Simulation summary

Task: estimate the r2SCAN meta-GGA result for oxygen-vacancy–nitrogen complex near the interface of an amorphous HfO2 film on amorphous In2O3 (distance from interface 1 into the amorphous HfO2: 2.0 Å) (remark: one site in one model; a lower state of another sort isn't counted; a lower structure may be missing; the passivant doesn't stay bonded at the defect; includes a wider rearrangement of the stack; not checked against measurements).
Answer: binding energy (positive if bound) relative to a free N atom (Fermi level at the VBM of amorphous In2O3) 5.44 eV

Q: What does r2SCAN meta-GGA give for an O vacancy with added N near the interface of amorphous SiO2 on β-Ga2O3(-201) (1.0 Å inside β-phase Ga2O3 from interface #1) (remark: one site in one model; includes a wider rearrangement of the stack; not checked against measurements)?
A: The binding energy (positive if bound) relative to a free N atom (charge +2 before and after) is 1.64 eV and the binding energy (positive if bound) relative to a free N atom (charge +1 before and after) is 3.84 eV.